r2SCAN meta-GGA gives Be3GeMgN4 [P3m1] a static dielectric constant of 11.9.
r2SCAN meta-GGA predicts that Cs2NaO6P3S3(110) [P2_13] has a valence band maximum below the vacuum level of 5.81 eV.
r2SCAN+U gives YCrTeO6 [P-31c] a maximum on-site magnetic moment of 2.42 μ_B, a spontaneous magnetization of 0.00 T and an energy of the lowest non-ferromagnetic order relative to the ferromagnetic state of -5 meV per magnetic atom.
r2SCAN+rVV10 predicts that Hg5SeTe4 [R3m] has a net magnetization of 0.00 μB per atom.